Simulation summary

Zn2RbBr5 in C2, same cell size and shape as RbZn2I5 by PBEsol -> calculated band gap 3.41 eV
2H-GaSb by PET-MAD-S 1.6 (machine-learned potential) -> volume 28.9 Å³/atom
Al2In2PbSrTe8 in P422 by PBEsol -> calculated smallest direct gap 0.947 eV
Nb3V3Ge2Si in P-62m, at 20 GPa by PBEsol+DMFT -> largest lasting moment of a d shell in the paramagnet 0.455 μB, largest instantaneous moment of a d shell 1.889 μB, mass enhancement of the quasiparticles 1.350
In2Ge2O7 in Fd-3m, -1.2% uniaxial strain parallel to [110] by PBEsol -> calculated smallest direct gap 1.461 eV; vs observed: unstrained In2Ge2O7 (C2/m): band gap 4.43 eV
C13H12N2O2 in P-1, at 2 GPa by DSH -> calculated band gap 4.95 eV
TaS2 in Fmm2, initial structure Fmm2 by r2SCAN+D3(BJ) -> calculated band gap 0.00 eV
Sn4CdZnO6 in Pm by PBEsol -> volume 17.6 Å³/atom